DFT (LDA) run on Ti3Si5C8 (R3m) finished: calculated largest energy gap near the Fermi level = 0.881 eV, calculated ε(lowest unoccupied) − ε(highest occupied) = 0.881 eV
DFT-PBEsol run on Pb4SnSTe4 (Cm) finished: Debye characteristic temperature from elastic data = 194.6 K
DFT-PBEsol run on YCu3P2 (C2/m) finished: lowest zone-center optical phonon frequency (negative if imaginary) = 69.65 cm⁻¹
PET-OMat-S (machine-learned potential) run on Tl2InWO3F3 (R3) finished: V/N = 20 Å3/atom
DFT-r2SCAN run on Mn2IrO4 (manganese iridium oxide) (Cmmm) finished: average DOS within approximately ±0.4 eV of the Fermi level = 0.322 states/eV per atom, spin polarisation in the vicinity of the Fermi level = 74.79 %, max. atomic spin moment ms = 4.069 Bohr magnetons
optB88-vdW run on intermetallic YPtPdIn (P63mc), neutral V_Pd, 32-atom cell finished: average DOS within approximately ±0.4 eV of the Fermi level = 0.549 states/eV per atom
DFT-r2SCAN run on intermetallic Fe4CoGa(101) slab (P4/mmm), 10.8 Å film finished: γ_surf = 2.2 J m⁻²
DFT-PBEsol run on intermetallic Mg2Y(001) slab (I41/amd), 13.8 Å film finished: γ_surf = 1.0 J m⁻²
HSE12s run on intermetallic Fe2Pt5Pd5 (C2/m), Zn_Pd (next to 2 Fe, 4 Pd and 6 Pt), 1 in 15 finished: average DOS within approximately ±0.4 eV of the Fermi level = 0.385 states/eV per atom, spin polarisation in the vicinity of the Fermi level = -37.88 %, net magnetic moment of the simulation cell (spin only) = 33.46 Bohr magnetons, max. atomic spin moment ms = 3.975 Bohr magnetons
DFT-r2SCAN run on intermetallic TiMo (Pmmn), neutral V_Mo (8-fold site), 32-atom cell finished: average outward displacement of the defect's nearest neighbors = -0.065 angstrom, maximum host-atom displacement Δr_max = 0.165 angstrom
PBEsol+SOC run on ThN (thorium nitride), (001)-oriented film, about 13 Å thick finished: average DOS within approximately ±0.2 eV of the Fermi level = 0.412 states/eV per atom
HSE06+D3(BJ) run on alpha-SnO (P4/nmm), Lu substituting for Sn, 1 in 16 finished: substitutional energy = -3.3 eV
TM run on V2Se (P4/nmm) finished: average DOS within approximately ±0.2 eV of the Fermi level = 0.838 states/eV per atom
DFT-PBEsol run on K2SiAs2 (Ibam) finished: ΔEf = -0.4 eV per atom
vdW-DF2 run on ordered TlCl0.6Br0.4(010) slab (C2/m), 6.6 Å film finished: CBM depth below vacuum = 3.3 eV
r²SCAN+SOC run on intermetallic Nb3Ru7Ir2 (P-4m2), neutral V_Nb (next to 4 Ir and 8 Ru), 48-atom cell (remark: doubtful: the average over energy may be far from the value at the Fermi level itself, and can even change the other way) finished: average DOS within approximately ±0.4 eV of the Fermi level = 1.010 states/eV per atom